With GGA-PBE, we obtain for the (101̄0) surface plane of trigonal PdCo₂ in P3̄m1 (6.8-Å-thick slab) a density of states within about 0.2 eV of the Fermi level of 1.126 states/eV per atom, a spin polarisation near the Fermi level of -72.98 % and a largest spin moment on one atom of 1.965 μB.
With rSCAN, we obtain for a (110) film of Ta (about 14 Å thick) a work function of 4.9 eV.
With DFT-LDA, we obtain for the W_Hf defect in cubic Laves phase HfV₂ (W doping level: 25%) a density of states within about 0.4 eV of the Fermi level of 1.459 states/eV per atom.
Calculations on the (112̄0) surface plane of trigonal ordered Ga₀.₅Al₀.₅P in P3m1 (5.7-Å-thick slab) with GGA-PBEsol (remark: doubtful: it includes the strain energy of another functional's geometry) yield a surface energy of 0.9 J/m².
Calculations on the (112̄0) surface plane of rhombohedral MnVN₂ in R3̄m (5.8-Å-thick slab) with SevenNet-l3i5 (machine-learned potential) yield a surface energy of 1.3 J/m².
Calculations on the (110) surface plane of tetragonal ordered Sc₀.₅Al₀.₅N in P4/mmm (8.5-Å-thick slab) with HSE06 hybrid DFT yield an electron affinity of 1.6 eV.
With revPBE, we obtain for orthorhombic In₄Ga₂PNAs₄ in C222 (remark: doubtful: it includes the strain energy of another functional's geometry) an energy of mixing from In2GaPAs2 and In2GaNAs2 in the I-4m2 structure of -4.277 meV/atom.
Calculations on the (110) surface plane of tetragonal MnNiAl₂ in P4/mmm (5.9-Å-thick slab) with DFT-LDA yield a mean distance to the nearest neighbour of 2.422 Å, a distance between the film's outermost nuclei of 4.125 Å and a shortest distance between two atoms of 2.362 Å.
Calculations on rhombohedral Bi₂Te₃ in R3̄m with DFT-LDA yield a hole mass (harmonic mean over directions) of 0.143 m_e. Measurements on it find a hole mass of 0.21 m_e (300 K).
Calculations on the V_Te[0] defect in monoclinic Ge₄SSe₂Te in Pm (32-site supercell, all Δμ = 0 relative to the elemental phases) with PET-OMat-S (machine-learned potential) (remark: doubtful: it includes the strain energy of another functional's geometry) yield a defect formation energy of 1.4 eV.
With optB88-vdW, we obtain for a neutral Pt vacancy in PtCuAl3 in P3m1 (30-atom cell) a density of states within about 0.4 eV of the Fermi level of 0.225 states/eV per atom.
With revTPSS, we obtain for rhombohedral La₆YLuO₁₂ in R3̄ a mean electron mass of 0.53 electron masses.
With DFT-LDA, we obtain for tetragonal Sr₂HfZrS₆ in I4/m a volume of 22 Å³ per atom.
Calculations on monoclinic ordered MoSe₀.₅Te₁.₅ in Pm with PBE+D3(BJ) yield a mean spacing of the layers of 13.06 Å.
Calculations on monoclinic FePtGeSi in P2₁ with GGA-PBEsol (remark: doubtful: it includes the strain energy of another functional's geometry) yield an energy of formation of -0.3 eV per atom.
Calculations on the (100) surface plane of tetragonal Li₂AgF₆ in P4₂/mnm (7.1-Å-thick slab) with GGA-PBEsol yield a mean distance to the nearest neighbour of 1.890 Å, a distance between the film's outermost nuclei of 6.596 Å and a shortest distance between two atoms of 1.779 Å.
Calculations on monoclinic W₃MoS₆Se₂ in Pm with PBE+D3(BJ) yield a lattice constant a of 5.518 Å, a lattice constant b of 3.188 Å and a lattice constant c of 12.39 Å.
With GGA-PBE, we obtain for cubic Ti₆AlTlN₂ in Fm3̄m a highest zone-centre vibration of the computed cell of 587.7 cm⁻¹, an energy of mixing from Ti3TlN and Ti3AlN in the Pm-3m structure of 11.84 meV/atom, a shear modulus (Hill average) of 20.14 GPa, a Young's modulus (Hill average) of 57.98 GPa and a Poisson's ratio (Hill average) of 0.440.
Calculations on a (0001) film of Al2O3 (about 11 Å thick, with In for the outermost Al) with HSE06@PBE yield an ionization potential of 5.9 eV.
With GGA-PBE, we obtain for the (112̄0) surface plane of theta-TaN in P6̄m2 (8.8-Å-thick slab) a work function of 4.5 eV. When TaN (phase not stated) is measured, the work function is 4.3 eV (film, approximate, gate metal).
Calculations on tetragonal BaIr₂P₂ in I4/mmm with GGA-PBEsol yield a density of states within about 0.4 eV of the Fermi level of 0.461 states/eV per atom.
Calculations on monoclinic SnGeSi₄ in Cm with PET-OMAD-S (machine-learned potential) yield a shear modulus (Hill average) of 37.84 GPa, a Young's modulus (Hill average) of 96.69 GPa, a Poisson's ratio (Hill average) of 0.278, a Vickers hardness (empirical estimate) of 5.713 GPa, a longitudinal speed of sound in a polycrystal of 5.733 km/s and a transverse speed of sound in a polycrystal of 3.180 km/s.
Calculations on sinoite (Si₂N₂O) with HSE06 hybrid DFT yield a calculated band gap of 6.6 eV.
Calculations on Sn3CSi12 in P3m1 with MACE-MPA-0 (machine-learned potential) yield a volume of 21 Å³ per atom.